Crystal  Space group  System  Functional  Remark  Result
TiNb₃W₃Al  No. 146  uniaxially strained by +1.5% along [11-20], zero transverse strain  HSE06  -  average DOS within approximately ±0.2 eV of the Fermi level 0.399 states/eV per atom; strain energy Es 4.125 meV/atom; uniaxial normal stress (compression negative) 5.271 GPa
MoIr8  I4/mmm  -  HISS  -  average DOS within approximately ±0.2 eV of the Fermi level 0.547 states/eV per atom
Co₃AuNi₄  No. 8  -  HSE06  -  average DOS within approximately ±0.2 eV of the Fermi level 0.258 states/eV per atom; degree of spin polarisation around EF -22.70 %; maximum site-projected spin moment 2.228 μB
HfZr2N  Cmc21  -  PBEsol  -  average DOS within approximately ±0.2 eV of the Fermi level 0.664 states/eV per atom
HfPd₂CoSi₄  No. 6  -  OFR2  -  average DOS within approximately ±0.2 eV of the Fermi level 0.363 states/eV per atom
Pd₅CuCd₄  No. 123  [110] axis strained uniaxially by +3%  r2SCAN  -  average DOS within approximately ±0.2 eV of the Fermi level 0.291 states/eV per atom; strain energy Es 4.959 meV/atom; uniaxial normal stress (compression negative) 3.376 GPa
CaAu₂Sn₇  No. 139  -  r2SCAN+SOC  -  average DOS within approximately ±0.2 eV of the Fermi level 0.436 states/eV per atom
Mo₆AlSi  No. 123  -  r2SCAN  -  average DOS within approximately ±0.2 eV of the Fermi level 0.746 states/eV per atom
CoPd₂PtTe₆  No. 148  -  HSE06  -  average DOS within approximately ±0.2 eV of the Fermi level 0.340 states/eV per atom
HfReSe3Te  P3m1  -  r2SCAN+rVV10  -  average DOS within approximately ±0.2 eV of the Fermi level 0.500 states/eV per atom; degree of spin polarisation around EF 14.55 %; maximum site-projected spin moment 1.490 μB
As₃Te₂S₂  No. 12  -  r2SCAN  -  average DOS within approximately ±0.2 eV of the Fermi level 0.382 states/eV per atom
Zr₄O₂SbS  No. 187  [0001]–[1-100] shear strain: +1.5%  PBEsol  -  average DOS within approximately ±0.2 eV of the Fermi level 0.487 states/eV per atom; strain energy Es 0.944 meV/atom; σ_shear 1.294 GPa
FeMnPtAu₅  No. 25  -  MS-PBEl  -  average DOS within approximately ±0.2 eV of the Fermi level 0.395 states/eV per atom; degree of spin polarisation around EF -30.08 %; maximum site-projected spin moment 4.098 μB
Zr₃VCN₃  No. 123  using the Zr₃HfCN₃ cell parameters  PBEsol  -  average DOS within approximately ±0.2 eV of the Fermi level 0.501 states/eV per atom; degree of spin polarisation around EF 37.11 %; maximum site-projected spin moment 1.198 μB
Ca₂AgPt₃  No. 166  -  HSE06  -  average DOS within approximately ±0.2 eV of the Fermi level 0.423 states/eV per atom
Ta₄NbFe  No. 12  -  r2SCAN  -  average DOS within approximately ±0.2 eV of the Fermi level 0.846 states/eV per atom; degree of spin polarisation around EF -5.04 %; maximum site-projected spin moment 1.625 μB
Ba₂CoAuN  No. 123  +1% biaxial strain parallel to (001), zero out-of-plane strain  PBEsol  -  average DOS within approximately ±0.2 eV of the Fermi level 0.467 states/eV per atom; strain energy Es 1.867 meV/atom; ⟨σ∥⟩ (tension positive) 1.401 GPa
ScTiIr2  P4/mmm  -  r2SCAN  -  average DOS within approximately ±0.2 eV of the Fermi level 0.547 states/eV per atom; average Fermi velocity 4.184 10⁵ m/s
TaRu₃  No. 139  -  M06-SX  -  average DOS within approximately ±0.2 eV of the Fermi level 0.655 states/eV per atom; average Fermi velocity 6.760 10⁵ m/s
CrFe₂Ni₅  No. 139  (001)-plane biaxial strain: -3%  LDA  doubtful  average DOS within approximately ±0.2 eV of the Fermi level 0.975 states/eV per atom; degree of spin polarisation around EF -62.69 %; maximum site-projected spin moment 2.208 μB
La₃Si₄Sn₂  No. 12  using the La₃Ga₄Sn₂ cell parameters  r2SCAN  -  average DOS within approximately ±0.2 eV of the Fermi level 0.525 states/eV per atom
HfWTi₂Si₄  No. 25  under 9 GPa pressure  PBEsol  -  average DOS within approximately ±0.2 eV of the Fermi level 0.439 states/eV per atom
Pd₆CdSb  No. 123  -  WC  -  average DOS within approximately ±0.2 eV of the Fermi level 0.660 states/eV per atom
NpCuAsO  No. 129  -  LDA  -  average DOS within approximately ±0.2 eV of the Fermi level 1.448 states/eV per atom; degree of spin polarisation around EF 94.46 %; maximum site-projected spin moment 3.211 μB
TiSi3NbC5  P3m1  -1% uniaxial strain along [0001]  GAM  -  average DOS within approximately ±0.2 eV of the Fermi level 0.307 states/eV per atom; strain energy Es 1.404 meV/atom; uniaxial normal stress (compression negative) -3.371 GPa
yttrium orthoferrite  No. 74  -  BEEF-vdW  -  average DOS within approximately ±0.2 eV of the Fermi level 0.657 states/eV per atom; degree of spin polarisation around EF -52.25 %; maximum site-projected spin moment 3.282 μB
PdPtSi2  P4mm  -1% uniaxial strain along [100]  r2SCAN  -  average DOS within approximately ±0.2 eV of the Fermi level 0.181 states/eV per atom; average Fermi velocity 7.595 10⁵ m/s; strain energy Es 0.528 meV/atom; uniaxial normal stress (compression negative) -1.112 GPa
Mo₂Co  No. 140  -  PBEsol  -  average DOS within approximately ±0.2 eV of the Fermi level 1.053 states/eV per atom; Voigt–Reuss–Hill shear modulus 119.4 GPa; polycrystalline Young's modulus (Hill) 314.2 GPa; single-crystal elastic constant C11 428.8 GPa; single-crystal elastic constant C12 228.6 GPa; single-crystal elastic constant C13 195.2 GPa
Sr₂Pt₃LiBi₄  No. 115  -  LDA  -  average DOS within approximately ±0.2 eV of the Fermi level 0.389 states/eV per atom
ordered IrGa₀.₂Al₀.₈  No. 123  -  rSCAN  -  average DOS within approximately ±0.2 eV of the Fermi level 0.294 states/eV per atom
Zr₂VS₄Se₂  No. 156  under 2 GPa pressure  HSE06+D3(BJ)  -  average DOS within approximately ±0.2 eV of the Fermi level 0.048 states/eV per atom; degree of spin polarisation around EF 59.60 %; maximum site-projected spin moment 1.340 μB
V₆Zn₂N  No. 123  -  optB86b-vdW  -  average DOS within approximately ±0.2 eV of the Fermi level 0.899 states/eV per atom